Calculated properties

Within rev-vdW-DF2, Mo(C6H6)2 adsorbed on bare W(110) (coverage 0.88 per nm², intact) (remark: partly dissociated, with a bond stretched by over 18%) is found to have a shortest Mo_ads–W_surf bond distance of 2.73 Å.